* GaN, Na replacing Ga (Na(Ga)), charge 0, spin 1, about Cs symmetry, nucleus: Ga with 4 N at 1.89 to 1.98 Å, 4.8 Å from the atom with the most spin, mean of 3 alike: PBEsol on HSE06 geometries quadrupole coupling eQVzz/h of ⁶⁹Ga -17.1 MHz, net spin on the atom (in its Voronoi cell) 0.002 electrons
* beta-Ga2O3 (C2/m), Zn on Ga's site, charge +1, spin 1, on the Ga site with 4 O at a mean 1.84 Å, about Cs symmetry, nucleus: Ga with 4 O at 1.82 to 1.87 Å, 3.23 Å from the atom with the most spin: PBEsol on HSE06 geometries quadrupole coupling eQVzz/h of ⁶⁹Ga -21.7 MHz, net spin on the atom (in its Voronoi cell) -0.003 electrons
* InGaZnO4 (P2/m), interstitial F next to interstitial H, Ga and Zn ordered in rows, charge +1, spin 1/2, about C1 symmetry, nucleus: Ga with 5 O at 1.88 to 2.07 Å, 1.91 Å from the atom with the most spin: HSE (remark: a lower, rearranged state exists) quadrupole coupling eQVzz/h of ⁶⁹Ga 13.3 MHz, field-gradient asymmetry η 0.13, net spin on the atom (in its Voronoi cell) -0.012 electrons, net s spin on the atom (in its PAW sphere) -0.006 electrons, net p spin on the atom (in its PAW sphere) -0.010 electrons